Simulation summary

Task: estimate the r2SCAN shifted to the HSE06 gap result for the magnesium hafnium titanium nitride Mg2HfTiN4 (P2/m, No. 10).
Answer: zero-frequency electronic refractive index 2.83, ion-clamped dielectric constant 8.02, 589 nm refractive index 3.15, long-wavelength birefringence 0.319, 589 nm birefringence 0.450 and direct optical absorption onset E_onset at 1 μm⁻¹ 2.49 eV

Task: estimate the r2SCAN shifted to the HSE06 gap result for the barium palladium tin sulfide BaPd2SnS4 (C2, No. 5).
Answer: zero-frequency electronic refractive index 3.19, ion-clamped dielectric constant 10.2, long-wavelength birefringence 0.917, 589 nm birefringence 1.630, direct optical absorption onset E_onset at 1 μm⁻¹ 1.62 eV and calculated absorption onset energy minus bandgap 0.46 eV

Q: What does r2SCAN shifted to the HSE06 gap give for YCuHfS4 (Imma)?
A: The zero-frequency electronic refractive index is 2.83, the ion-clamped dielectric constant is 8.00, the 589 nm refractive index is 3.14, the long-wavelength birefringence is 0.046, the 589 nm birefringence is 0.049 and the direct optical absorption onset E_onset at 1 μm⁻¹ is 1.13 eV.

Q: What does r2SCAN+rVV10 shifted to the HSE06 gap give for the barium silver rhodium chloride BaAgRhCl6 (P312, No. 149)?
A: The zero-frequency electronic refractive index is 1.91, the ion-clamped dielectric constant is 3.65, the 589 nm refractive index is 1.98, the long-wavelength birefringence is 0.034, the 589 nm birefringence is 0.048 and the Abbe number is 15.

Q: What does r2SCAN+rVV10 shifted to the HSE06 gap give for Cs2Hg2I4Br2·H2O (Pc, No. 7)?
A: The zero-frequency electronic refractive index is 2.01, the ion-clamped dielectric constant is 4.03, the 589 nm refractive index is 2.11, the long-wavelength birefringence is 0.262, the 589 nm birefringence is 0.335 and the Abbe number is 11.

Task: estimate the r2SCAN+U shifted to the HSE06 gap result for FeBiSbO6 (P-3, No. 147).
Answer: zero-frequency electronic refractive index 2.70, ion-clamped dielectric constant 7.32, 589 nm refractive index 1.64, long-wavelength birefringence 0.112, 589 nm birefringence 0.098 and direct optical absorption onset E_onset at 1 μm⁻¹ 1.47 eV

Q: What does r2SCAN shifted to the HSE06 gap give for Rb3CdPu2O9 (Cm)?
A: The zero-frequency electronic refractive index is 2.22, the ion-clamped dielectric constant is 4.94, the 589 nm refractive index is 2.39, the long-wavelength birefringence is 0.083, the 589 nm birefringence is 0.108 and the direct optical absorption onset E_onset at 1 μm⁻¹ is 2.40 eV.

Q: What does r2SCAN+rVV10 shifted to the HSE06 gap give for NH4CN7 (P21)?
A: The zero-frequency electronic refractive index is 1.78, the ion-clamped dielectric constant is 3.18, the 589 nm refractive index is 1.82, the long-wavelength birefringence is 0.624, the 589 nm birefringence is 0.684 and the Abbe number is 28.

Q: What does r2SCAN shifted to the HSE06 gap give for K2Ga4O7 (P-31m)?
A: The zero-frequency electronic refractive index is 1.80, the ion-clamped dielectric constant is 3.25, the 589 nm refractive index is 1.83, the long-wavelength birefringence is 0.031, the 589 nm birefringence is 0.033 and the Abbe number is 46.

Task: estimate the r2SCAN shifted to the HSE06 gap result for ZnGdPO (R-3m, No. 166).
Answer: zero-frequency electronic refractive index 2.77, ion-clamped dielectric constant 7.65, 589 nm refractive index 3.01, long-wavelength birefringence 0.040, 589 nm birefringence 0.043 and direct optical absorption onset E_onset at 1 μm⁻¹ 2.63 eV

Q: What does r2SCAN+U shifted to the HSE06 gap give for the calcium manganese titanium oxide Ca2MnTiO6 (I4/m, No. 87)?
A: The zero-frequency electronic refractive index is 2.34, the ion-clamped dielectric constant is 5.47, the 589 nm refractive index is 2.47, the long-wavelength birefringence is 0.020, the 589 nm birefringence is 0.043 and the Abbe number is 13.

Task: estimate the r2SCAN+rVV10 shifted to the HSE06 gap result for Na2PbTcCl8 (P2/m).
Answer: zero-frequency electronic refractive index 2.00, ion-clamped dielectric constant 4.01, 589 nm refractive index 2.07, long-wavelength birefringence 0.207, 589 nm birefringence 0.139 and direct optical absorption onset E_onset at 1 μm⁻¹ 1.89 eV

Q: What does r2SCAN+U shifted to the HSE06 gap give for the manganese oxide Mn4O7 (P-1, No. 2)?
A: The zero-frequency electronic refractive index is 3.18, the ion-clamped dielectric constant is 10.1, the 589 nm refractive index is 3.24, the long-wavelength birefringence is 0.386, the 589 nm birefringence is 0.520 and the direct optical absorption onset E_onset at 1 μm⁻¹ is 1.20 eV.

Q: What does r2SCAN shifted to the HSE06 gap give for the strontium erbium neptunium oxide SrErNpO6 (P-31c, No. 163)?
A: The zero-frequency electronic refractive index is 1.99, the ion-clamped dielectric constant is 3.95, the 589 nm refractive index is 2.05, the long-wavelength birefringence is 0.148, the 589 nm birefringence is 0.164 and the Abbe number is 20.

Task: estimate the r2SCAN+rVV10 shifted to the HSE06 gap result for C7H7Cl2NO2S (P-1).
Answer: zero-frequency electronic refractive index 1.78, ion-clamped dielectric constant 3.17, 589 nm refractive index 1.82, long-wavelength birefringence 0.382, 589 nm birefringence 0.430 and Abbe number 25

Task: estimate the r2SCAN+rVV10 shifted to the HSE06 gap result for the rubidium sodium arsenide RbNa2As (Pmmn, No. 59).
Answer: zero-frequency electronic refractive index 2.65, ion-clamped dielectric constant 7.01, 589 nm refractive index 2.92, long-wavelength birefringence 0.156, 589 nm birefringence 0.288 and direct optical absorption onset E_onset at 1 μm⁻¹ 0.82 eV